## alpha-cristobalite SiO2 (101) surface carrying 4.9 × 10¹⁴ single silanols/cm², band of the O-H stretch of OH bonded to Hf and Si (one mode per cell) at the reacting site after the step O-H* + Hf(OEt)4 → O-Hf(OEt)3* + EtOH, lateral cell size 1.6 nm²
r²SCAN+rVV10 results
remark: not checked against measurements; the product may have lower forms
infrared intensity I_⊥ (per cell, field perpendicular to the surface plane): 24 km/mol